Within DFT (r2SCAN), LaRuZn11 (C2/m) is found to have an imaginary part of the interband dielectric function at 0.5 eV of 93, an imaginary part of the interband dielectric function at 0.75 eV of 64, an imaginary part of the interband dielectric function at 1 eV of 51, an imaginary part of the interband dielectric function at 1.25 eV of 37, an imaginary part of the interband dielectric function at 1.5 eV of 28 and an imaginary part of the interband dielectric function at 2 eV of 23.
Ba₈PdPtAu₂ (#10) was studied in DFT (r2SCAN), where its mean atoms-in-molecules (AIM) charge on Ba equals 0.93 e, its mean atoms-in-molecules (AIM) charge on Pd equals -1.82 e, its mean atoms-in-molecules (AIM) charge on Pt equals -1.99 e and its mean atoms-in-molecules (AIM) charge on Au equals -1.80 e.
The 121Sb Mössbauer spectrum of Eu2FeSbO7 (Imma) was studied in DFT (r2SCAN), where its Sb Mössbauer shift δ (w.r.t. InSb) equals 7.84 mm/s, its signed quadrupole coupling constant (QCC) of Sb equals -5.41 mm/s, its V_zz at the Sb nucleus equals 12.3 ×10²¹ V/m² and its quadrupole asymmetry parameter for antimony equals 0.35.
Within r²SCAN+rVV10, CaNbRh (#129) is found to have an average volume of calcium atoms by Bader partitioning of 17.6 Å^3, an average volume of niobium atoms by Bader partitioning of 15.5 Å^3 and an average volume of rhodium atoms by Bader partitioning of 29.2 Å^3.
Within DFT (r2SCAN), iridium-193 Mössbauer spectra of Ir₂Al₈Si (#12) is found to have an iridium isomer shift referenced to metallic iridium of 0.55 mm/s.
Tb3OsO7 (Cmcm) was studied in DFT (r2SCAN), where its mean atomic spin moment of osmium including its induced spin density equals 2.77 Bohr magnetons.
Ta2NbTe6 (C2/m) was studied in r²SCAN+rVV10, where its plasma frequency equals 2.21 eV, its rms electron group velocity at E_F equals 3.76 ×10⁵ m/s, its product of resistivity and mean free path equals 40.1 ×10⁻¹⁶ Ω m², its lowest free-carrier plasma energy equals 1.32 eV, its largest intraband plasma frequency equals 3.29 eV and its product of bulk resistivity and mean free path (ρ_0λ) along the optimal axis equals 19.3 ×10⁻¹⁶ Ω m².
Within DFT (r2SCAN), TiRhPt₄ (#12) is found to have an imaginary part of the interband dielectric function at 3 eV of 20 and an imaginary part of the interband dielectric function at 5 eV of 6.3.
KZnSeF (#186) was studied in hybrid DFT (HSE06), where its calculated smallest valence-to-conduction band separation at the same k-point equals 3.16 eV, its calculated E_g (with SOC) equals 3.03 eV and its calculated smallest direct gap including spin–orbit coupling (SOC) equals 3.03 eV.
Tl3La2AcTe6 (C2/m) was studied in r²SCAN+rVV10, where its m* of holes at 2° from the normal to (001) equals 0.27 m₀ and its effective hole mass at right angles to that direction equals 0.32 m₀.
Within DFT (r2SCAN), Sr2NiAu (Amm2) is found to have a calculated E_gap of 0.0 eV.
Within DFT (r2SCAN), TaRuIrZn (#216) is found to have a shear modulus of 127 GPa, a Young's modulus E of 328 GPa, a Poisson ratio of 0.29, a ρ of 15.3 g/cm^3, a bulk modulus of 266 GPa and a universal anisotropy index (5G_V/G_R + K_V/K_R − 6) of 0.19.
SrMgAl₂Sn (#44) was studied in DFT (r2SCAN), where its average volume per atom equals 25 Å³ per atom.
Within r²SCAN+rVV10, Ac₂Ni₂Br (#166) is found to have an unscreened Drude plasma frequency ħω_p of 2.47 eV, a minimum unscreened plasma energy over polarizations of 1.39 eV, a first (lowest) plasmon energy of 11.33 eV, a −Re(ε)/Im(ε) at a wavelength of 633 nm of 0.01, a solar absorptance of an opaque sample of 52 % and a light transmittance τ_v of a 10 nm layer of 42 %.
Within DFT (r2SCAN), LiMg₂Tl (#225) is found to have a volume-normalised absorption cross-section of a small spherical particle in water over 400–700 nm of 6.0 μm²/μm³ and a volume-normalised absorption cross-section of a small spherical particle in water over 700–1350 nm of 2.4 μm²/μm³.
Within hybrid DFT (HSE06), Rb₂SrPb₂S₄ (#12) is found to have a calculated smallest valence-to-conduction band separation at the same k-point of 1.95 eV, a calculated E_g (with SOC) of 1.80 eV and a calculated smallest direct gap including spin–orbit coupling (SOC) of 1.80 eV.